Calculated properties

| compound | symmetry | case | measured | method | remark | result |
|---|---|---|---|---|---|---|
| orthorhombic WSO2 | Cmmm, #65 | - | - | DFT-r2SCAN | - | mean distance from S to its 2 nearest neighbours 2.288 Å |
| orthorhombic Na2AuCoO4 | Amm2, #38 | V_Co^{×}, 32-atom supercell, referenced to the pure elements | - | r2SCAN+rVV10 | not the ground state | defect formation energy 5.69 eV |
| monoclinic TaSn3S4Se4 | Pm, #6 | Cl_Se (site 1 of 3), site fraction 1/8 | - | rVV10 | - | density of states within about 0.4 eV of the Fermi level 0.293 states/eV per atom |
| hexagonal Ti2Al | P-62m, #189 | - | - | DFT (LDA) | - | density of states within about 0.2 eV of the Fermi level 0.742 states/eV per atom |
| triclinic MnVSn2Se8 | P-1, #2 | - | - | rVV10 | not the ground state; doubtful: it relaxed to a cell whose proportions differ from the given one's by over 8% | net moment 0.30 μB per atom |
| trigonal Cr2InCl6(10-11) surface | P-31m, #162 | 12.7 Å thick film | - | r2SCAN+rVV10 | - | work function 4.95 eV |
| tetragonal TaWGeSi3 | P4mm, #99 | Si_Ge^{×}, 24-atom supercell, referenced to the pure elements | - | DFT-r2SCAN | - | defect formation energy -0.58 eV |
| Ca2Zn2P3 | P-1 | As substituting for P (next to 3 Ca and 4 Zn), 1 in 12 | - | CAM-B3LYP | - | calculated widest gap near the Fermi level 4.158 eV; calculated gap between filled and empty levels 4.158 eV |
| Na3MoO3F3 | R3 | - | - | DFT-r2SCAN | - | energy of formation -2.67 eV per atom |
| BaSiSe3 | C2/m | (001) surface, 10.7 Å film | - | DFT-HSE06 | - | calculated smallest direct gap 3.252 eV |
| trigonal Ca2PdAu3In2 | P3m1, #156 | V_Au^{×} (next to 3 Au, 4 Ca, 3 In and 1 Pd), supercell size: 32 atoms | - | DFT-HSE06 | - | density of states within about 0.4 eV of the Fermi level 0.384 states/eV per atom |
| tetragonal LuCu2O4 | I41/a, #88 | - | - | PBEsol+DMFT | - | largest lasting moment of a d shell in the paramagnet 0.331 μB; largest instantaneous moment of a d shell 0.862 μB |
| trigonal Hf2SnS5Se | P3m1, #156 | P_Se, site fraction 1/4 | - | r2SCAN+D3(BJ) | - | substitution energy 2.48 eV |
| hexagonal Ta5CN4 | P-6m2, #187 | - | - | SevenNet-0 (machine-learned potential) | - | bulk modulus 313 GPa |
| cubic Ta3Ni | Pm-3n, #223 | Sc_Ta, site fraction 1/24 | - | DFT-r2SCAN | - | density of states within about 0.4 eV of the Fermi level 0.850 states/eV per atom |
| YHfZn2 | P4/mmm | Li substituting for Zn, 1 in 16 | - | DFT-PBEsol | - | density of states within about 0.4 eV of the Fermi level 0.769 states/eV per atom |
| monoclinic Ti3Nb2C4(001) surface | C2/m, #12 | 19.6 Å thick film | - | DFT-HSE06 | - | calculated band gap 0.00 eV |
| L12 Pt3In | Pm-3m, #221 | W_In, site fraction 1/8 | - | DFT-PBEsol | - | substitution energy -0.52 eV |
| orthorhombic AgAlSnSe4 | Imma, #74 | Br_Se (next to 1 Ag, 2 Al and 1 Sn), site fraction 1/16 | - | DFT-r2SCAN | - | substitution energy -0.31 eV |
| orthorhombic SnTeS4 | Pmn21, #31 | 2D sheet, 1 monolayer | - | rVV10 | - | ionization potential 6.23 eV |
| tetragonal Rh5Zn(101) surface | P4/mmm, #123 | 7.8 Å thick film | - | HSE12s | - | calculated band gap 0.00 eV |
| Pt5Cu4 | I4/mmm | (110) surface, 11.4 Å film | - | DFT-r2SCAN | - | calculated band gap 0.00 eV |
| orthorhombic Y2S3 | Pnma, #62 | - | Y2S3 (monoclinic, P21/m): band gap = 2.58 eV | DFT-HSE06 | - | calculated band gap 1.43 eV |
| BaPdAuGe2 | Cmme | Sr substituting for Ba, 1 in 6 | - | rev-vdW-DF2 | - | density of states within about 0.4 eV of the Fermi level 0.501 states/eV per atom |